Computed values

Crystal	Symmetry	Case	Functional	Remark	Isotropic surface stress f (tensile positive) [N/m]
Cu$_{3}$(AsF$_{6}$)F$_{6}$ (100) surface	Im$\bar{3}$m, cubic	terminated by half a layer of F over F	DFT (r2SCAN)	-	1.0
BaMo(BO$_{3}$)$_{2}$ (100) surface	P$\bar{1}$, triclinic	terminated by half a layer of O over B, O, half a layer of O and BaMo	r2SCAN+U	-	0.5
MnP-type PdSi	Pnma	(100) surface, ending in Si over 2 Pd	DFT (r2SCAN)	-	2.2
ordered Bi$_{2}$Te$_{2.5}$Se$_{0.5}$ (100) surface	C2/m, monoclinic	terminated by half a layer of TeSe over Bi	r2SCAN+rVV10	-	0.0
CuPS$_{3}$ (100) surface	P4$_{2}$/mnm, tetragonal	terminated by 2 S over S	DFT (r2SCAN)	-	0.0
Ag$_{3}$SeF$_{2}$ (001) surface	Immm, orthorhombic	terminated by half a layer of AgSe over AgF	DFT (r2SCAN)	-	1.0
SrCa$_{2}$Ag (001) surface	Cmcm, orthorhombic	terminated by Ca over SrAg	DFT (r2SCAN)	-	0.6
LiWSbO6	Pbcn	(010) surface, ending in 2 O over Li	DFT (r2SCAN)	-	0.9
wurtzite-stannite copper cadmium germanium sulfide (010) surface	-	terminated by 2 S over 2 Cu	DFT (r2SCAN)	-	0.1
Na2Sn(OH)6	R-3	(10-11) surface, ending in OH over Na	r2SCAN+rVV10	-	-0.1
NbMnP (001) surface	Pnma, orthorhombic	terminated by Nb over P	DFT (r2SCAN)	-	0.7
Ba3Pt4Al4	Cmcm	(100) surface, ending in Ba over Pt	DFT (r2SCAN)	-	-0.3
A15 V3Pt	Pm-3n	(100) surface, ending in half a plane of V over V2Pt	DFT (r2SCAN)	-	2.0
CaCuBi (0001) surface	P6$_{3}$/mmc, hexagonal	terminated by half a layer of Ca over CuBi	r2SCAN+rVV10	-	-0.4
β-brass (CuZn)	-	(100) slab, terminated by half a layer of Zn over Cu	DFT (r2SCAN)	-	2.2
Bi$_{2}$O$_{2}$Se (bismuth oxyselenide)	C2/c, monoclinic	(100) slab, terminated by Bi over O	r2SCAN+rVV10	-	0.5
FeB-type YPt (100) surface	-	terminated by Y over Pt	DFT (r2SCAN)	-	1.5
LaRh2Si2N	I4/mmm	(103) surface, ending in half a plane of N over Rh	DFT (r2SCAN)	-	0.1
BaCa$_{2}$Mg$_{9}$ (10$\bar{1}$1) surface	R$\bar{3}$m, rhombohedral	terminated by half a layer of Ba over Mg	DFT (r2SCAN)	-	0.3
Cr2C	Pnnm	(110) surface, ending in Cr over Cr and 2 C	DFT (r2SCAN)	-	1.5
Sc$_{3}$Zr$_{2}$Co$_{2}$ (001) surface	C2/m, monoclinic	terminated by Sc over Co	DFT (r2SCAN)	-	0.9
LaAl (001) surface	Cmcm, orthorhombic	terminated by half a layer of Al over La$_{2}$Al	DFT (r2SCAN)	-	0.7
Zr$_{9}$S$_{2}$ (110) surface	I4$_{1}$/amd, tetragonal	terminated by 2 Zr over 2 Zr	DFT (r2SCAN)	-	1.2
Ba3Ru2O9	R-3c	(01-12) surface, ending in O over BaO	DFT (r2SCAN)	-	1.0
WFeP$_{8}$ (0001) surface	P$\bar{3}$1c, trigonal	terminated by half a layer of Fe over P	DFT (r2SCAN)	-	1.1
LaPdGe$_{2}$ (001) surface	Cmcm, orthorhombic	terminated by LaPdGe$_{2}$ over LaPdGe$_{2}$	DFT (r2SCAN)	-	1.8
Pr$_{2}$TiO$_{5}$ (110) surface	Pnma, orthorhombic	terminated by half a layer of O over Pr, Pr, Ti, 3 O, 3 O, Ti, Pr, Pr, 4 O and Pr	DFT (r2SCAN)	4f levels left out	1.0
marcasite-type ruthenium diantimonide (001) surface	Pnnm, orthorhombic	terminated by half a layer of RuSb$_{2}$ over RuSb$_{2}$	DFT (r2SCAN)	-	0.6
rock-salt cadmium monosulfide (100) surface	Fm$\bar{3}$m, cubic	terminated by CdS over CdS	DFT (r2SCAN)	-	0.6
MgZnSe2	P-4m2	(112) surface, ending in MgZnSe2 over MgZnSe2	r2SCAN+rVV10	-	0.2
Y$_{5}$Pd$_{2}$In$_{4}$ (100) surface	Pbam, orthorhombic	terminated by Y over In	DFT (r2SCAN)	-	0.7
Rh	P63/mmc	(10-11) surface, ending in half a plane of Rh over Rh and Rh	DFT (r2SCAN)	-	2.5